{"formula": "InGaZnO4 quenched into the amorphous state at 3 K ps⁻¹", "case": "O atom (bonded to 1 In, 1 Ga and 2 Zn; 3.44 Å from the defect) at an O vacancy (charge +2; the missing O was bonded to 2 Ga and 1 Zn; nearest metals Ga at 1.9 Å, Zn at 1.9 Å, Ga at 2.0 Å, Zn at 3.2 Å and Zn at 3.3 Å)", "xc": "LAK on r²SCAN geometries", "remark": "such values missed their lab check; a learned potential made the glass", "C_Q (e²qQ/h) of ¹⁷O [MHz]": 2.48}
{"formula": "atomic H adsorbed on α-quartz SiO2(0001) with 9.7 geminal silanols per nm²", "case": "adsorbate loading of 0.70 per nm²", "xc": "RPBE-D3//r²SCAN+rVV10", "remark": "the same calculation in r2SCAN+rVV10 missed its lab check", "binding energy to the surface (negative if bound) [eV]": -0.05, "adsorption energy relative to ½ H2 [eV]": 2.24}
{"formula": "diamond cubic elemental silicon", "sg": "Fd-3m", "case": "H_i-Se_Si pair, charge +1, atom: Si with 3 Si at 2.34 to 2.36 Å and 1 Se at 2.44 Å, 2.4 Å from the defect", "xc": "HSE06 ΔSCF on r²SCAN geometries", "remark": "such values missed their lab check; one k-point can split like atoms by about 0.3 eV; the frozen core may make Si's shifts 10 to 20% too large", "Si 2p XPS chemical shift relative to the defect-free host [eV]": 1.16}
{"formula": "LiIrIn2", "sg": "Fm-3m", "xc": "TASK", "remark": "not checked against measurements", "combined area of the spin-up and spin-down Fermi surfaces [Å⁻²]": 31.3, "Fermi velocity averaged over the Fermi surface [×10⁵ m/s]": 10.6, "density of states at the Fermi level [states/(eV atom)]": 0.326}
{"formula": "an isolated pair of neutral Nb and Ir atoms", "case": "lowest electronic state found", "xc": "scalar-relativistic r²SCAN", "energy of the next electron configuration found above the lowest at 0.35 Å separation [eV]": 0.67, "energy of the next electron configuration found above the lowest at 0.4 Å separation [eV]": 0.45, "energy of the next electron configuration found above the lowest at 0.45 Å separation [eV]": 0.52, "energy of the next electron configuration found above the lowest at 0.5 Å separation [eV]": 0.26, "energy of the next electron configuration found above the lowest at 0.6 Å separation [eV]": 0.17, "energy of the next electron configuration found above the lowest at 0.7 Å separation [eV]": 0.06}
{"formula": "a single Mo adatom on Ta(110) with Au in a quarter of its top layer", "xc": "transition-state theory on r²SCAN+rVV10", "remark": "not checked against measurements; the added element's arrangement is assumed", "per-path rate constant for hopping in the lowest-barrier direction at 25 °C [s⁻¹]": 8.4e-10, "per-path rate constant for hopping in the lowest-barrier direction at 100 °C [s⁻¹]": 2.1e-05, "per-path rate constant for hopping in the lowest-barrier direction at 250 °C [s⁻¹]": 2.1, "per-path rate constant for hopping in the lowest-barrier direction at 400 °C [s⁻¹]": 1300}
{"formula": "a-InGaZnO (In:Ga:Zn = 1:2:1)", "case": "O atom (bonded to 1 In and 2 Ga; 3.16 Å from the defect) at interstitial H (charge +1; as a hydroxyl; nearest metals Zn at 2.3 Å, Ga at 2.5 Å, In at 2.7 Å, Zn at 2.8 Å and Ga at 3.0 Å)", "xc": "HSE06 on r²SCAN geometries", "remark": "such values missed their lab check; a learned potential made the glass; includes a lasting rearrangement of the glass", "C_Q (e²qQ/h) of ¹⁷O [MHz]": 6.32}
{"formula": "near-interface O vacancy with 2 N substituting for 2 adjacent O in model 2 of a-SiO2 on a-InGaZnO4", "case": "3.2 angstroms inside the InGaZnO4 (amorphous) from interface 1", "xc": "HISS", "remark": "one site in one model; shallow levels aren't counted; a nearby site is lower; a lower state of another sort isn't counted; the defect moves or rebonds away from this site; includes a wider rearrangement of the stack", "energetically favored charge state with the Fermi level at the top of the valence band of amorphous InGaZnO4 [e]": 4, "stable charge q with the Fermi energy at the amorphous InGaZnO4 conduction-band edge [e]": 0.00}
{"formula": "Au adatom on free-standing single-layer hexagonal BN with a four-atom vacancy (one N plus its three nearest neighbours) whose 6 rim atoms are singly H-terminated", "xc": "RPBE on r²SCAN+rVV10 geometries", "remark": "the same calculation in r2SCAN+rVV10 missed its lab check", "depth of the deepest binding site below the free-atom energy (positive if bound) [eV]": -0.11, "ETS (through-sheet penetration, free atom = 0) [eV]": 1.40, "energy relative to an adatom on the pristine sheet at its deepest site [eV]": -0.08, "transition-state energy of through-layer migration, adatom on the pristine layer as reference [eV]": 1.21}
{"formula": "CF2C(O)CHC(CF3)O* → CF3C(O)CHC(CF)O* + F* on Ru(0001)", "xc": "optB88-vdW//rev-vdW-DF2", "remark": "not checked against measurements", "ΔE_rxn (species adsorbed separately) [eV]": -0.49}
{"formula": "a-InGaZnO (In:Ga:Zn = 4:2:3)", "case": "Ga atom (bonded to 4 O; to 5 O without the defect; 2.19 Å from the defect) at an O vacancy holding two H (charge +2; as one H on metal and a hydroxyl; the missing O was bonded to 2 In and 2 Ga; nearest metals Ga at 1.8 Å, Ga at 2.2 Å, In at 2.4 Å, In at 2.5 Å and Zn at 3.5 Å)", "xc": "LAK on r²SCAN geometries", "remark": "such values missed their lab check; a learned potential made the glass", "⁷¹Ga C_Q [MHz]": 25.7}
{"formula": "wurtzite ZnO with Ca on 8.33% of the cation sites", "case": "(0001) film at 0% biaxial strain, one quasi-random Zn44Ca4O48 cell", "xc": "r²SCAN+rVV10", "effective coordination number of Zn": 4.0, "mean bond distance of Zn to its bonded neighbours [Å]": 1.971, "effective coordination number of Ca": 4.0, "mean bond distance of Ca to its bonded neighbours [Å]": 2.199, "effective coordination number of O": 3.9, "mean bond distance of O to its bonded neighbours [Å]": 1.979}
{"formula": "amorphous In-Ga-Zn oxide (In:Ga:Zn = 2:1:1)", "case": "In atom (bonded to 6 O; 3.12 Å from the defect) at interstitial H (charge -1; as a hydroxyl; nearest metals In at 2.8 Å, In at 2.8 Å, In at 2.9 Å, In at 3.0 Å and In at 3.1 Å)", "xc": "r2SCAN", "remark": "not checked against measurements; a learned potential made the glass; it may ionize in a larger cell; metals trap two of the electrons, and in HSE06 such forms are almost never as stable as charge +1; includes a lasting rearrangement of the glass; without the cell's charged background, about 0.2 eV higher per unit of positive charge; with the core hole its sign may differ", "initial-state In 1s core-level binding energy shift relative to the In average in the defect-free film [eV]": -0.19, "initial-state indium 1s core-electron binding energy minus that of the same atom without the defect [eV]": 0.07}
{"formula": "bare Mo(110)", "case": "inhibitor layer of benzenethiol (bound by PhSH → C6H5* + S* + ½ H2), 1.54 nm² cell", "xc": "r²SCAN+rVV10", "remark": "this method missed its lab check on layers' densities and losses; the first product reacted further; this form may be reached only by further steps", "reaction energy per molecule for raising the grafting density from 0 to 0.7 nm⁻² [eV]": -5.83, "reaction energy per molecule for raising the grafting density from 0.7 to 1.3 nm⁻² [eV]": -5.90, "reaction energy per molecule for raising the grafting density from 1.3 to 2 nm⁻² [eV]": -4.64, "reaction energy per molecule for raising the grafting density from 2 to 2.6 nm⁻² [eV]": -3.21}
{"formula": "alpha-Si3N4", "sg": "P31c", "case": "Sc on Si's site, on the 6c site with 4 N neighbours at a mean 1.74 Å", "xc": "r2SCAN", "remark": "this charge state isn't settled; may be far off, from a poor partition", "Bader charge of the Sc atom in charge state -3 [e]": 1.91}
{"formula": "glassy SiO_x at x = 1.75 (Si40O70 structural model)", "case": "reaction Si-O + NH3 → Si-NH2 + H-O of one molecule with one Si-O bond, in the product structure for one 1.63 Å bond of the attacked SiO4 unit, selected for low transition-state energy, the leaving O bridging 2 Si at an angle of 137°", "xc": "r²SCAN+rVV10", "remark": "the glass is a bond-switching model", "Bader charge on the attacked Si atom [e]": 3.23, "Bader charge on the leaving O atom [e]": -1.50, "partial charge (Bader) on the molecule's N [e]": -1.62, "net atomic charge of the transferred H from Bader analysis [e]": 0.66}
{"formula": "rocksalt magnesium monoxide", "case": "H_i-Al_Mg pair, charge 0, atom: Al with 6 O at 1.79 to 2.02 Å, part of the defect", "xc": "HSE06 ΔSCF on r²SCAN geometries", "remark": "such values missed their lab check, which had only other elements", "ΔEB(Al 2p) relative to Al_Mg (q = +1) [eV]": -0.76}
{"formula": "the aqueous cleavage of the Si-O bond of Si(OH)F2-OSiH3 (a cluster model of SiO2) by HF2⁻", "case": "2 further explicit waters, etchant at 1 mol/L, an alternative to the lowest path found, associative path", "xc": "r²SCAN-D4/SMD//B3LYP-D4", "remark": "this method missed its lab check", "largest free energy barrier at 25 °C measured from the reactants or any preceding minimum [kJ/mol]": 31.5}
{"formula": "gaseous BI", "case": "name: boron monoiodide", "xc": "B2GP-PLYP-D3(BJ)//ωB97X-D3(BJ)", "remark": "not checked against measurements", "electron affinity at the fixed neutral geometry [eV]": 0.36, "adiabatic EA [eV]": 0.59, "vertical detachment energy (VDE) of the anion [eV]": 0.83}
{"formula": "In2O3 (amorphous)", "case": "In atom (bonded to 6 O; 3.69 Å from the defect) at interstitial H (charge -1; as a hydroxyl; nearest metals In at 2.7 Å, In at 2.9 Å, In at 2.9 Å, In at 3.0 Å and In at 3.2 Å)", "xc": "r2SCAN", "remark": "such values missed their lab check, which had only other elements; a learned potential made the glass; the structure isn't a minimum in HSE06; it may ionize in a larger cell; metals trap two of the electrons, and in HSE06 such forms are almost never as stable as charge +1; includes a lasting rearrangement of the glass", "¹¹⁵In C_Q [MHz]": 311, "EFG tensor asymmetry": 0.44}
{"formula": "one Mg interstitial in carbon-doped oxide (SiCOH) with a methyl-to-Si ratio of 1/3", "case": "defect charge +2, energetically preferred site of each cell, arithmetic mean over cells", "xc": "r2SCAN", "remark": "this method missed its lab check; the glass is a bond-switching model", "nearest-neighbor distance of Mg [Å]": 2.09}
{"formula": "Al monomer on Rh(111)", "case": "unreacted adsorbed state", "xc": "RPBE", "remark": "the same calculation in r2SCAN+rVV10 missed its lab check", "energy gain on adsorption of an isolated atom, E(slab) + E(free atom) − E(adatom/slab) [eV]": 3.96}
{"formula": "gas-phase dissociative electron attachment e⁻ + SiMe3I → SiMe3⁻ + I", "xc": "ωB97M-V//ωB97X-D3(BJ)", "remark": "not checked against measurements", "0 K thermochemical limit for the reaction [eV]": 2.62}
{"formula": "dissociative electron capture by gaseous HfOCl to give HfO⁻ and atomic chlorine", "xc": "PBE0-D3(BJ)//ωB97X-D3(BJ)", "remark": "not checked against measurements", "0 K thermochemical limit for the reaction [eV]": 3.71}